Simulation summary

According to r2SCAN+rVV10, NaAgPb5 [P4/mmm] has an E_f of -0.04 eV atom⁻¹. At the r2SCAN level, rhombohedral Ta2Ti2CN3 [No. 166] shows an E_f of -1.41 eV atom⁻¹. According to r2SCAN, trigonal Cu2LaSrSb2 [No. 164] has an E_f of -0.88 eV atom⁻¹. According to r2SCAN+rVV10, monoclinic Mg4SbBr5 [No. 12] has an E_f of -1.31 eV atom⁻¹. At the r2SCAN+rVV10 level, orthorhombic ScSO4Cl [No. 62] shows an E_f of -2.32 eV atom⁻¹. According to r2SCAN+rVV10, orthorhombic Bi2La4S9 [No. 62] has an E_f of -1.84 eV atom⁻¹. According to r2SCAN, tetragonal GaLiCs2F6 [No. 129] has an E_f of -3.03 eV atom⁻¹. At the r2SCAN level, triclinic Ti8Nd6O25 [No. 2] shows an E_f of -3.51 eV atom⁻¹.